With DFT (PBE), we obtain for tetragonal Na2CuInP2 (P-4m2) a formation energy of -0.27 eV/atom. With PET-OMat-S (machine-learned potential), we obtain for cubic IrPd3 (Pm-3m) a formation energy of 0.13 eV/atom. Calculations on InSb2Se4Br (C2/m) with MACE-MPA-0+D3(BJ) (machine-learned potential) yield a formation energy of -0.50 eV/atom. Calculations on zinc-blende CdTe (F-43m) with PET-MAD-S 1.6 (machine-learned potential) yield a formation energy of -0.58 eV/atom. As measured, it has a formation enthalpy of -92.5 kJ/mol (single crystal, 298 K). Calculations on monoclinic In4PSb3 (Cm) with PBEsol+D3(BJ) (remark: doubtful: it includes the strain energy of another functional's geometry) yield a formation energy of -0.01 eV/atom. With PW91, we obtain for orthorhombic Ca2SnO4 (Pbam) (remark: doubtful: it includes the strain energy of another functional's geometry) a formation energy of -2.57 eV/atom. With SevenNet-0 (machine-learned potential), we obtain for PtSSe (P3m1) (remark: doubtful: it includes the strain energy of another functional's geometry) a formation energy of -0.34 eV/atom. With DFT (PBEsol), we obtain for a freestanding sheet of monoclinic HfZrSe2Te2 (Pm) (1 layer) (remark: doubtful: it includes the strain energy of another functional's geometry) a formation energy of -1.05 eV/atom. With DFT (PBEsol), we obtain for rhombohedral CaMgS2 (R-3m) a formation energy of -1.83 eV/atom. Calculations on trigonal Ge2SbScSe5 (P3m1) with PET-OMat-S (machine-learned potential) (remark: doubtful: it includes the strain energy of another functional's geometry) yield a formation energy of -0.62 eV/atom. Calculations on tetragonal Pb4CdTe5 (I4/m) with DFT (PBEsol) yield a formation energy of -0.34 eV/atom. Calculations on ZrGe2Si3N8 (Pm) with DFT-LDA yield a formation energy of -1.10 eV/atom. With PET-OMAD-S (machine-learned potential), we obtain for MgAg3 (I4/mmm) a formation energy of -0.17 eV/atom. With PBE+D3(BJ), we obtain for SnGeSe4 (P2/m) a formation energy of -0.25 eV/atom. With PET-OMAD-S (machine-learned potential), we obtain for trigonal HfTe2 (P-3m1) (remark: doubtful: it includes the strain energy of another functional's geometry) a formation energy of -0.83 eV/atom. With PW91, we obtain for trigonal In3P2As (P3m1) (remark: doubtful: it includes the strain energy of another functional's geometry) a formation energy of -0.25 eV/atom. Calculations on hexagonal ThRhAl (P-62m) with DFT (PBEsol) yield a formation energy of -0.88 eV/atom. Calculations on rhombohedral YInAl2O6 (R32) with DFT (PBEsol) yield a formation energy of -2.87 eV/atom. Calculations on orthorhombic AuPb4 (Ccce) with SevenNet-l3i5 (machine-learned potential) yield a formation energy of -0.06 eV/atom. With PBE+D3(BJ), we obtain for monoclinic Mo3S5Se (Cm) a formation energy of -0.95 eV/atom. Calculations on monoclinic CsSrCl3 (Cm) with PET-MAD-S 1.6 (machine-learned potential) (remark: doubtful) yield a formation energy of -2.64 eV/atom. With r2SCAN meta-GGA, we obtain for hexagonal LiCl (P6_3mc) (remark: doubtful: it includes the strain energy of another functional's geometry) a formation energy of -2.06 eV/atom. When LiCl (phase not stated) is measured, the formation enthalpy is -409 kJ/mol (standard enthalpy). With PBE+D3(BJ), we obtain for InTe (R3m) a formation energy of -0.27 eV/atom. As measured, InTe (I4/mcm) has a formation enthalpy of -17.2 kcal/mol (298 K). With r2SCAN meta-GGA, we obtain for monoclinic Hf5ZrAlGaN2 (Cm) (remark: doubtful: it includes the strain energy of another functional's geometry) a formation energy of -1.14 eV/atom.